First-principles data

amorphous indium-gallium oxide (1:2 In:Ga), O atom (bonded to 2 In and 1 Ga; to 2 In and 2 Ga without the defect; 3.98 Å from the defect) at interstitial H (charge -1; as a hydroxyl; nearest metals Ga at 2.4 Å, Ga at 2.5 Å, Ga at 2.6 Å, Ga at 2.6 Å and In at 2.8 Å)
functional: HSE06 on r2SCAN geometries
remark: such values missed their lab check; a learned potential made the glass; metals trap two of the electrons, and in HSE06 such forms are almost never as stable as charge +1; includes a lasting rearrangement of the glass; the sign means little, as η is near 1
quadrupole coupling C_Q of ¹⁷O: 3.91 MHz

non-crystalline In–Ga–Zn oxide with [In]:[Ga]:[Zn] = 3:1:1, O atom (bonded to 3 In and 1 Zn; 2.58 Å from the defect) at an O vacancy holding one H (charge +1; as H on metal; the missing O was bonded to 4 In; nearest metals In at 2.1 Å, In at 2.2 Å, In at 2.6 Å, In at 2.6 Å and In at 3.7 Å)
functional: r2SCAN
remark: such values missed their lab check; a learned potential made the glass
quadrupole coupling C_Q of ¹⁷O: 2.65 MHz
field-gradient asymmetry η: 0.25